Simulation summary

AlIn₃AsSb₃ in R3m | HSE03 (remark: doubtful: it includes the strain energy of another functional's geometry) | E_mix (ref. In₄AsSb₃ and Al₄AsSb₃, both P4̄3m): 4.842 meV/atom